With revTPSS, we obtain for hexagonal ordered Si0.5Sn0.5 (space group P63/mmc, No. 194) (remark: doubtful: it includes the strain energy of another functional's geometry) a formation energy of 0.30 eV atom⁻¹.

With PET-OMat-S (machine-learned potential), we obtain for orthorhombic tantalum manganese antimonide (Ta3Mn3Sb2) (space group Pmm2, No. 25) (-2.4% isotropic strain within the (010) plane) an average volume per atom of 16.3 Å^3/atom.

With PBE, we obtain for orthorhombic W2PtNi intermetallic (space group Pmmm, No. 47) (+1.5% isotropic strain within the (001) plane) a distance from nickel to the furthest atom in its first coordination sphere of 2.759 Å and a strain perpendicular to the (001) plane of -0.893 %.

With PBE, we obtain for Na4Au2SbAs (space group Amm2) (+0.75% biaxial strain in the (100) plane) a cell parameter a of 5.912 Å, a b-axis lattice constant of 9.228 Å, a c of 7.369 Å, a density of 5.638 g/cm^3, an average nearest-neighbor distance of 2.843 Å and a smallest first-neighbour distance of gold of 2.530 Å.